Simulation summary

[SevenNet-0+D3(BJ) (machine-learned potential)] CsRbAuSb [P21/m] (remark: doubtful: it relaxed to a cell whose proportions differ from the given one's by over 8%): formation enthalpy = -0.50 eV atom⁻¹
[HSE06] NiCu2 [I4/mmm, tetragonal], uniaxial [110] strain of -2.4%, laterally clamped: minimum optical phonon frequency ω_min at the Γ point (imaginary modes negative) = 148.6 cm⁻¹
[HSE06] GaB4N4Sb [Imm2, orthorhombic]: mean atomic volume = 9.2 Å³ per atom
[PET-OMat-S (machine-learned potential)] Ce4Mn4Si3Ge [I4mm]: mean atomic volume = 18.8 Å³ per atom
[RPA@r²SCAN] HfTaCu [I4mm, tetragonal]: formation enthalpy = 0.06 eV atom⁻¹
[optB88-vdW] ordered Cd0.6Zn0.4Se0.2S0.2Te0.6 [Cm, monoclinic]: direction-averaged hole mass m_h (harmonic mean) = 0.165 m₀
[PET-OMat-S (machine-learned potential)] Al7As5Sb2 [R3m], at 6 GPa (remark: without LO-TO splitting): highest optical phonon frequency at Γ = 401 cm⁻¹
[MACE-MPA-0+D3(BJ) (machine-learned potential)] InSBr [Pmn21] (remark: without LO-TO splitting): highest optical phonon frequency at Γ = 319 cm⁻¹
[HSE06] copper metastannate [Pnma, orthorhombic] (remark: doubtful): calculated bandgap = 2.71 eV
[rev-vdW-DF2] niobium(IV) selenide [P4_2/mnm, tetragonal], at 2.5 GPa (remark: without LO-TO splitting): highest optical phonon frequency at Γ = 278 cm⁻¹
[rev-vdW-DF2] vanadium(IV) selenide [R-3m, rhombohedral]: DOS within ~0.4 eV of E_F = 0.688 states/eV per atom, spin polarization near E_F = 14.45 %, largest local spin magnetic moment μ_spin = 0.696 Bohr magnetons
[HSE06] ScCdPd4 [F-43m, cubic]: formation enthalpy = -0.66 eV atom⁻¹